DFT results

- dimethylamine (DMA) on clean Pt(111), coverage 0.94 per nm², intact: r2SCAN+rVV10 adsorbate charge state from Bader charge analysis (net charge, electron gain negative) 0.28 e, adsorbate-induced work-function shift, Δφ -1.30 eV
- substrate-free brookite-type TiO2 film ((001) orientation, 6 cation layers), indexed on a 9.2 × 5.4 × 5.1 Å cell, with 2 NH3 taken up on each face per 50 Å² cell: one-shot HSE06 on r2SCAN+rVV10 orbitals and geometries (remark: this method missed its lab check; sensitive to the arrangement of H; the k-mesh can miss a band edge) mean bulk-based ionization potential (IP) of the top and bottom surfaces 6.85 eV
- amorphous InGaZnO4 of low density (4.75 g/cm³), hydroxyl's H at interstitial H (charge -1; with two electrons trapped on metals): HSE06 on r2SCAN geometries (remark: such values missed their lab check, which had only other elements; a learned potential made the glass; some sites may ionize in a larger cell; some sites include a lasting rearrangement of the glass; most sites are probably less stable than at charge +1) ²H nuclear quadrupole coupling constant C_Q (mean absolute value, 32 sites) 0.256 MHz, min abs(C_Q) for ²H over 32 sites 0.161 MHz, maximum magnitude of the ²H quadrupolar coupling constant C_Q over 32 sites 0.321 MHz, ²H C_Q magnitude std. dev. (1σ, 32 sites) 0.048 MHz, avg. absolute ²H QCC (C_Q, 4 sites, attached O bonded to 2 In + 1 Zn) 0.293 MHz, avg. absolute ²H QCC (C_Q, 6 sites, attached O bonded to 1 In + 1 Ga) 0.221 MHz
- SiH2I2* ⟶ SiHI2* + H* at the Si-terminated (011) facet of IrSi (lattice constants b < a < c): harmonic transition-state theory on RPBE//rev-vdW-DF2 (remark: it probably has a faster way to split) lg(k_rev/s⁻¹) at 300 °C, site-normalised, unit coverages -0.9, log10 of the reaction probability per gas-surface collision at 300 °C -6.8